## LuRhO3 perovskite
DFT (r2SCAN) results
density: 9.79 g/cm³
energy above competing phases: -32 meV/atom
cohesive energy: 6.07 eV/atom

## NaWN2 (space group P63/mmc)
DFT (r2SCAN) results
bulk modulus: 177 GPa

## HgZnTe2 (space group I-42d)
hybrid DFT (HSE06) results
computed band gap: 1.05 eV

## RbAlTe2 (space group I4/mcm)
DFT (r2SCAN) results
magnetic moment: 0.00 μB/atom

## PdTi11O24 (space group P2)
r2SCAN+U results
bulk modulus: 229 GPa

## RbAl2SbTe2 (space group P-4m2)
hybrid DFT (HSE06) results
computed band gap: 1.72 eV

## NdRu2Si (010) (space group Cmcm)
RPBE results
adsorption energy of whole N2 in RPBE: -0.61 eV

## lanthanum monogermanide (space group Cmcm)
a learned potential, on slabs that it relaxed and DFT didn't results
mean surface energy of the equilibrium shape, from slabs that a learned potential relaxed and DFT didn't: 1.01 J/m²
share of the equilibrium shape on its main form of face, from slabs that a learned potential relaxed and DFT didn't: 49 %
flatness of the equilibrium shape, from slabs that a learned potential relaxed and DFT didn't: 1.01
elongation of the equilibrium shape, from slabs that a learned potential relaxed and DFT didn't: 1.22
sphericity of the equilibrium shape, from slabs that a learned potential relaxed and DFT didn't: 0.91

## CuAu2TaTe4 (space group Pma2)
r2SCAN+rVV10 results
bulk modulus: 35 GPa

## AgCuSiS3 (010) (space group Cc), sites: 1
RPA, on RPBE's structures results
adsorption energy of CO in the RPA: -0.36 eV

## Rh4ZnGa2Bi (space group I4/mmm)
DFT (r2SCAN) results
formation energy: -0.52 eV/atom

## Ba3SnO (121) (space group Imma)
r2SCAN+rVV10 results
ionization potential: 1.78 eV

## Cu12AsSe3S2 (space group P-1)
DFT-PBEsol results
shear modulus: 15 GPa
Young's modulus: 42 GPa

## Na2Ni2C6O15 (space group R-3c)
r2SCAN+U results
formation energy: -1.46 eV/atom

## Co7Ni3 (space group Amm2)
DFT (r2SCAN) results
volume: 10.7 Å³/atom

## SrHf12S8 (space group P2/m)
DFT (r2SCAN) results
magnetic moment: 0.00 μB/atom